Simulation summary

1. K2NaCdF6 [I4/m]: r²SCAN+SOC calculated band gap 0.00 eV